{"compound": "GeNiTa₂", "space_group": "P2₁/m, No. 11", "method": "PET-OMat-S (machine-learned potential)", "cell volume per atom [Å3/atom]": 15.5}
{"compound": "SC16 AsGa", "space_group": "Pa3̄, No. 205", "system": "(001) slab, 3.5 Å film", "method": "PET-OMat-S (machine-learned potential)", "surface energy per unit area [J m-2]": 0.25, "experimental value": "AsGa (F-43m): surface energy = 0.76 J/m² ((110) face, fracture surface energy)"}